{"compound": "FeB-type lanthanum monosilicide(101) surface", "space_group": "Pnma", "method": "r2SCAN meta-GGA", "work function [eV]": 2.5}
{"compound": "monoclinic CdGeLi(010) surface", "space_group": "P21/c", "method": "r2SCAN meta-GGA", "work function [eV]": 3.7}
{"compound": "orthorhombic CaCuPd(031) surface", "space_group": "Imma", "method": "r2SCAN meta-GGA", "work function [eV]": 3.1}
{"compound": "face-centered cubic iridium(211) surface", "method": "r²SCAN+rVV10", "work function [eV]": 5.4, "measured": "Ir (Fm-3m): work function = 5.27 eV (thermionic)"}
{"compound": "orthorhombic Ca2Pd3(131) surface", "space_group": "Cmce", "method": "r2SCAN meta-GGA", "work function [eV]": 3.3}
{"compound": "orthorhombic Ge2NiTb(001) surface", "space_group": "Cmcm", "system": "spin-restricted", "method": "GGA-PBEsol", "work function [eV]": 4.1}
{"compound": "CaAg5In", "space_group": "Pnma", "system": "(111) surface", "method": "r2SCAN meta-GGA", "work function [eV]": 3.5}
{"compound": "Ca3Cu4Sn4", "space_group": "Immm", "system": "(110) surface", "method": "r2SCAN meta-GGA", "work function [eV]": 3.2}
{"compound": "hexagonal hafnium mononitride(10-11) surface", "space_group": "P63/mmc", "method": "r2SCAN meta-GGA", "work function [eV]": 3.1, "measured": "HfN (Fm-3m): work function = 3.7 eV"}
{"compound": "orthorhombic RhSbSc(101) surface", "space_group": "Pnma", "method": "r2SCAN meta-GGA", "work function [eV]": 3.8}
{"compound": "rhombohedral Ag7In6(10-14) surface", "space_group": "R-3m", "method": "r2SCAN meta-GGA", "work function [eV]": 4.2}
{"compound": "rhombohedral RuTa8(2-1-13) surface", "space_group": "R-3", "method": "r²SCAN+rVV10", "work function [eV]": 4.8}
{"compound": "orthorhombic Ga2NiSc(021) surface", "space_group": "Cmcm", "system": "spin-restricted", "method": "r2SCAN meta-GGA", "work function [eV]": 3.9}
{"compound": "hexagonal GaNbZr(10-12) surface", "space_group": "P63/mmc", "method": "r²SCAN+rVV10", "work function [eV]": 4.1}
{"compound": "orthorhombic NaPb2Se3(010) surface", "space_group": "Immm", "method": "r²SCAN+rVV10", "work function [eV]": 5.0}
{"compound": "orthorhombic Cu2GaLa2(112) surface", "space_group": "Immm", "method": "r2SCAN meta-GGA", "work function [eV]": 3.2}